DFT results

Calculations on CHNH2 adsorbed on the Si-terminated (10-11) surface of hexagonal MoSi2 with r2SCAN+rVV10//rev-vdW-DF2 (remark: the same calculation in rev-vdW-DF2 missed its lab check) yield a formation energy (against CH4(g), NH3(g) and H2(g)) of 0.91 eV.
With HSE06 (partly with r2SCAN force constants) + T-matrix and Boltzmann transport, we obtain for a scandium dopant on a carbon site in 3C-SiC (charge state +3, Sc relaxed off-center, resembling an interstitial–vacancy pair, free-carrier scattering neglected) (remark: the same calculation in r2SCAN missed its lab check on dopants that give free carriers; the defect's scattering is probably a little low; from a small supercell, whose images affect the defect strongly; rough, as an atom is too loosely held to be harmonic) a threshold defect concentration (lowering the lattice thermal conductivity at 300 K by 10%) of 1.3e+18 cm⁻³ and a threshold defect concentration (lowering the lattice thermal conductivity at 300 K by 50%) of 2.4e+19 cm⁻³.
Calculations on the gas-phase dissociative electron attachment e⁻ + Rh(allyl)(CO)2 → Rh(CO)2⁻ + allyl with B2GP-PLYP-D3(BJ)//ωB97X-D3(BJ) (remark: not checked against measurements) yield a thermochemical threshold energy at 0 K of 0.98 eV.
Calculations on gaseous SeHPh (name: hydrido(phenyl)selenium) with PBE0-D3(BJ)//ωB97X-D3(BJ) (remark: not checked against measurements) yield a vertical ionization energy of 8.04 eV and an adiabatic ionization energy of 7.98 eV.